DFT results

Within EAM (force field), Co2Cu2Ni3 intermetallic in Cm is found to have a bulk modulus of 166 GPa.
palladium mercury fluoride (PdHgF6) in R-3 was studied in PBEsol, where its energy of formation equals -1.36 eV/atom.
FeCo2Pt4Ni intermetallic in P2/m (under biaxial strain of +0.5% in the (100) plane) was studied in N12, where its net moment equals 1.05 μB/atom.
V5Al4 intermetallic in I4/mmm (under biaxial strain of -0.5% in the (110) plane) was studied in PBEsol, where its density of states within about 0.2 eV of the Fermi level equals 0.586 states/eV per atom, its energy relative to the unstrained cell equals 0.641 meV/atom and its mean in-plane stress, positive in tension equals -1.402 GPa.